Calculated properties

Crystal	Symmetry	Functional	Shear modulus [GPa]	Young's modulus [GPa]
Au₂BaGeSe₄	I222	r²SCAN+rVV10	10	28